When V3Mn2Ga2 in R-3m, #166 is calculated with DFT-r2SCAN, the average Bader charge of V is 0.50 e, the average Bader charge of Mn is -0.17 e and the average Bader charge of Ga is -0.58 e.
We ran DFT-r2SCAN on Cs2Sb4O7 in P-1, #2 and found that its formation energy relative to the convex hull is 0.0 meV atom⁻¹, its cohesive energy of the solid is 3.97 eV atom⁻¹, its D_calc is 4.89 g/cm^3 and its formation energy per atom including spin-orbit coupling is -1.541 eV atom⁻¹.
When SrRhPtSn2 in P4/nmm is calculated with DFT-r2SCAN, the modulus of elasticity in shear is 36.5 GPa, the E is 97.5 GPa, the Poisson ratio (ν) is 0.34, the D_calc is 9.16 g/cm^3, the bulk modulus (K) is 99.4 GPa and the universal anisotropy index A^U is 0.11.
We ran r²SCAN+rVV10 shifted to the HSE06 gap on Tl2HgCl2 in Cmcm, #63 and found that its refractive index at 589 nm for light polarized along a is 2.82, its index of refraction along b at a wavelength of 589 nm is 2.69 and its refractive index for 589 nm light polarised parallel to the c-axis is 2.90.
When RhPdZnGa in P4mm is calculated with DFT-r2SCAN, the ρλ figure of merit along the worst transport axis is 19.6 ×10⁻¹⁶ Ω m².
We ran DFT-r2SCAN on Ti2Ir3Pt3 in Pmmm, #47 and found that its ħω_p (intraband, unscreened) is 4.92 eV, its minimum unscreened plasma energy over polarizations is 4.30 eV, its solar absorptance of an opaque sample is 39 %, its visible transmittance T_vis at a film thickness of 10 nm is 8 %, its hyperbolic spectral bandwidth Δ(ħω) is 0.00 eV and its average interband ε₂ between 800 and 2500 nm is 26.
When KBaEuWO6 in F-43m, #216 is calculated with DFT-r2SCAN, the electron band mass is 5.20 m₀.
When HgZn2PuO6 in P1 is calculated with DFT-r2SCAN, the magnetization M is 0.2 μB per atom.